Computed values

r2SCAN ΔSCF on r2SCAN+rVV10 geometries gives a surface In atom (bonded to 3 O, and to C of the adsorbate; 0.5 Å below the adsorbate-free surface's top heavy atom) beside reacted ZnMe2 (split into CH3Zn (on O) and CH3 (on In)) on pristine am-InGaZnO$_4$ surface (coverage 0.86 × 10¹⁴ cm⁻²) (remark: its lab check passed, but had no case like this; one small patch, and a learned potential made the glass; its calibration, in a metal, may not carry over; other products may be lower) a core-level In 3d5/2 binding energy (from the vacuum level of the adsorbate-free surface, calibrated to one measured line) of 450.24 eV.
harmonic transition-state theory on optB88-vdW//rev-vdW-DF2 gives the reaction RhO(CH2CHCH2)* → RhO* + CH2CHCH2* on Rh(211) (remark: the same calculation in rev-vdW-DF2 missed its lab check on barriers) a log10 of the forward rate constant in s⁻¹ (200 °C) of 11.2, a log10 of the forward rate constant in s⁻¹ (300 °C) of 11.5, a log10 of the forward rate constant in s⁻¹ (400 °C) of 11.7 and a log10 of the backward rate constant in s⁻¹ (300 °C, per site at unit coverages) of 6.8.
LDA predicts that wurtzite AlN with In on 16.7% of the cation sites and Y on 16.7% of the cation sites (stress-free, one quasi-random Al32In8Y8N48 cell, single domain) (remark: not checked against measurements) has a piezoelectric constant e33 of 1.75 C/m², a piezoelectric constant e31 of -0.70 C/m², a piezoelectric constant e15 of -0.45 C/m² and a piezoelectric constant e31,f of a clamped film of -1.47 C/m².
ωB97M-V/SMD//B3LYP-D4 gives the aqueous cleavage of the Si-Si bond of SiH3-SiH3 (a cluster model of silicon) by water (helped by ethylenediamine) (explicit solvation by 3 further H2O, 1 mol dm⁻³ etchant, by an associative mechanism) (remark: this method missed its lab check) an electronic energy of the third intermediate relative to the separated reactants (with the bond broken and a new group on the center) of -7.0 kJ/mol, an electronic energy of the fourth transition state relative to the separated reactants (2 H transfers) of 23.3 kJ/mol and an electronic energy of the product complex relative to the separated reactants of -101.8 kJ/mol.
PBEsol + Boltzmann transport gives NiSi [Pmmn, #59] (cell chosen so that a < b) (remark: the same calculation in r2SCAN missed its lab check) a phonon-limited resistivity at 295 K (along a) of 11.3 μΩ cm, a phonon-limited resistivity at 295 K (along b) of 10.9 μΩ cm, a phonon-limited resistivity at 295 K (along c) of 6.83 μΩ cm and a phonon-limited resistivity at 295 K (averaged over directions) of 9.18 μΩ cm.
r2SCAN gives interstitial H in amorphous In-Ga-Zn oxide (In:Ga:Zn = 1:3:2) (charge +1, as a hydroxyl whose O is bonded to Ga at 1.88 Å, In at 2.59 Å, with the next O 2.25 Å from H) (remark: a learned potential made the glass; this method's wavenumbers just missed their lab check) a harmonic O-H stretch wavenumber of 3694 cm-1, a O-H bond length of 0.968 Å and a Bader charge of H of 0.57 e.
r2SCAN with semicore states predicts that a Zn atom (bonded to 4 O at 1.88 to 2.07 Å) in amorphous In-Ga-Zn oxide (In:Ga:Zn = 2:1:1) (defect-free, quenched sample 5) (remark: such values missed their lab check; a learned potential made the glass) has a quadrupole coupling C_Q of ⁶⁷Zn of -26.7 MHz.
transition-state theory on rev-vdW-DF2//r2SCAN+rVV10 gives methoxo(methyl)bis(methylcyclopentadienyl)hafnium adsorbed on Cu$_2$O(100) with 5.6 bridging OH/nm² (model of native copper oxide) (1.43 nm² supercell, gas pressure 10 Pa) (remark: not checked against measurements) a log10 of the equilibrium fractional coverage by the intact molecule, ignoring reactions (250 °C) of -7.5.
r2SCAN ΔSCF on r2SCAN+rVV10 geometries gives a C atom (bonded to 3 H and C; C-C 1.51 Å; one of 2 alike) of gaseous (N,N'-diisopropylacetamidinato)copper dimer ([Cu(iPr-amd)]2) (isolated molecule) (remark: its lab check passed, but lacked some of these elements) a core-level C 1s binding energy (from the vacuum level, calibrated to one measured line) of 290.34 eV, a core-level C 1s binding-energy shift (relative to C bonded to 4 H in gaseous CH4) of -0.50 eV, an initial-state part of the C 1s shift (relative to C bonded to 4 H in gaseous CH4) of 0.56 eV and a final-state (screening) part of the C 1s shift (relative to C bonded to 4 H in gaseous CH4) of -1.06 eV.
r2SCAN+rVV10 predicts that acetone adsorbed on bare monoclinic WO3(001) (not dissociated, surface concentration 0.92E14 cm-2) has a deformation energy of the surface of 0.24 eV, a deformation energy of the adsorbate of 0.07 eV, an interaction energy of the deformed adsorbate and surface of -1.71 eV and a nonlocal dispersion term of the adsorption energy of -0.34 eV.
PBE0-D3(BJ)//ωB97X-D3(BJ) gives the bimolecular gas-phase exchange Rh(CH$_2$CHCH$_2$)(CO)$_2$ + SiH$_2$Cl$_2$ → RhCl(CO)$_2$ + SiH$_2$ClCH$_2$CHCH$_2$ (remark: not checked against measurements) a transition-state enthalpy at 298 K (relative to the separated reactants, singlet path, step 2 of 2) of 87.1 kJ/mol.
PBE0-D3(BJ)//ωB97X-D3(BJ) gives gaseous FeOF⁺ (quintet, cation of: fluorooxoiron) (remark: the triplet is spin-contaminated, so the true gap may differ much; a ground state's spin is unsure) an electronic energy of the triplet relative to the quintet of 0.30 eV.
LDA predicts that Gd-doped tetragonal (P42/nmc) ZrO$_2$ with Gd on 12.5% of cation sites and compensating vacancies on 3.12% of O sites (epitaxially strained to the (111) plane of the polar phase at +2% biaxial strain, in its own lowest-energy orientation, single Zr$_{28}$Gd$_4$O$_{62}$ SQS) (remark: not checked against measurements; the tetragonal cell is distorted, and is tetragonal only on average) has a shortest edge of the pseudocubic cell of 5.129 Å, a middle edge of the pseudocubic cell of 5.137 Å and a longest edge of the pseudocubic cell of 5.153 Å.
rev-vdW-DF2 gives SiHCl$_2$ bound to the silicon-terminated (10$\bar{1}$1) face of hexagonal-phase MoSi$_2$ (remark: some starts fell apart, so it may be short-lived) a net Bader charge on the adsorbate of -0.33 e, a work function change on adsorption (one adsorbate per 1.07 nm²) of 0.49 eV and a highest harmonic wavenumber of the adsorbate of 1973 cm-1.
r2SCAN gives wurtzite-structure Al$_{0.67}$Sc$_{0.33}$N with 8.33% of its cation sites occupied by Ga ((0001)-oriented film at -2% epitaxial strain, biaxial, one Al$_{28}$Sc$_{16}$Ga$_4$N$_{48}$ special quasirandom structure, uniform switching through the hexagonal layered (h-BN-type) phase) (remark: the same calculation in r2SCAN+rVV10 missed its lab check; real films switch at far lower fields) an intrinsic coercive field from the path's steepest slope (forward) of 31.7 MV/cm and an intrinsic coercive field from the path's steepest slope (backward) of 31.9 MV/cm.
PBEsol on r2SCAN+rVV10 geometries gives a free-standing (110) film of 10 cation layers cut from rock salt (Fm-3m) MgO (2×2 cell, with 5 H2O taken up on each face per 50 Å² cell) (remark: the same calculation in r2SCAN+rVV10 missed its lab check) a surface energy (mean of both faces, relative to the crystal and free H2O at 0 K) of -0.6 J/m² and an energy change from the bare film (per H2O taken up, negative if favorable) of -1.839 eV.
scalar-relativistic r2SCAN predicts that an isolated pair of neutral Cl and Cd atoms (lowest electronic state found) (remark: the basis may hold a barely bound electron too tightly) has a highest occupied orbital energy (0.45 Å apart) of -0.54 eV.
rev-vdW-DF2 predicts that the surface reaction SiH$_2$I$_2$* → SiH$_2$I* + I* on the Ni-terminated δ-Ni$_2$Si(100) surface (axes b < a < c) (remark: this method missed its lab check; an adsorbate has partly split; it probably has a faster way to split) has an activation barrier from the adsorbed reactant of 0.30 eV.
transition-state theory on rev-vdW-DF2//r2SCAN+rVV10 predicts that the reaction Ge2H6(g) → Ge2H5* + H* (dissociative adsorption) at two neighbouring rebonded atoms at a step's foot (bare Si and bare Si) on Si(001)-(2×1):H surface with SB steps of the rebonded type, bare only at the reaction site (surface supercell of 4.73 nm²) (remark: r2SCAN+rVV10 missed its lab check on barriers; the saddle may be that of another motion) has a log10 of the rate of crossing the barrier in s⁻¹ (from the gas at 1 Torr, per free site, 800 °C) of 4.1 and a log10 of the rate of crossing the barrier in s⁻¹ (from the gas at 1 Torr, per free site, 1000 °C) of 3.8.
DD-r2SCAN predicts that La on Hf's site in monoclinic HfO2 [P21/c] (net spin 2 μB at charge +1 and 1 μB at charge 0) (remark: the same atoms are lower as another defect; such values missed their lab check) has a vertical emission energy if radiative (electron capture at charge +1) of 4.33 eV.
r2SCAN + transition-state theory with r2SCAN vibrations predicts that NiSi$_2$ [Fm$\bar{3}$m, #225] (off-stoichiometric, +0.2 at.% Ni) (remark: this method missed its lab check on diffusion in compounds; which defect holds an off-stoichiometry is unsure; leaves out a mechanism that could be faster) has a Arrhenius activation energy at 300 °C of the net-transport (not tracer) diffusivity of Ni of 1.88 eV, a log10 of the net-transport (not tracer) diffusivity of Ni in cm²/s at 100 °C of -31.2, a log10 of the net-transport (not tracer) diffusivity of Ni in cm²/s at 300 °C of -22.3, a log10 of the net-transport (not tracer) diffusivity of Ni in cm²/s at 400 °C of -19.9, a prefactor of the net-transport (not tracer) diffusivity of Ni of 1e-06 cm²/s and an activation volume of the net-transport (not tracer) diffusivity of Ni of 0.94 atomic volumes.
r2SCAN-D4//ωB97X-D3(BJ) predicts that F atom loss from gaseous BrF$_2$ to form BrF (remark: not checked against measurements) has a bond dissociation energy at 0 K of 1.72 eV.
optB88-vdW//rev-vdW-DF2 gives Hacac* on Ru(0001) (Hacac: acetylacetone (enol)) (remark: the same calculation in rev-vdW-DF2 missed its lab check) an adsorption energy (negative if bound) of -1.73 eV and a formation energy (against CH4(g), H2O(g) and H2(g)) of 3.49 eV.
r2SCAN+rVV10 predicts that HF on pristine rutile-type TiO$_2$(110) (coverage 0.87 per nm², reacted: split into F (on Ti) and H (on O), 1 F-H bond opened) has a nonlocal dispersion term of the adsorption energy of -0.12 eV.